Calculated properties

Si(001)-(2×1) slab with the remaining surface sites passivated by hydrogen, band of the symmetric Ge-H stretch of GeH3 bonded to Si (one mode per cell) at the reacting site after the step Ge2H6(g) → GeH3* + GeH3* (at neighbouring atoms of two dimers in one row (bare Si and bare Ge)), in-plane cell area of 2.4 nm² by rev-vdW-DF2 (remark: the product may have lower forms) => mean length of the stretching bonds 1.542 Å